Computed values

Mg1 Ni5 Te6 in P$\bar{3}$1m, no. 162 | DFT-r2SCAN (remark: doubtful: the cell and its end members may not have kept one structure) | formation energy referenced to the P63/mmc phases of MgTe and NiTe 110.8 meV/atom
Mg1 Ni2 Te3 in P6$_{3}$22, no. 182 | DFT (LDA) (remark: doubtful: it includes the strain energy of another functional's geometry) | formation energy referenced to the P63/mmc phases of MgTe and NiTe 197.1 meV/atom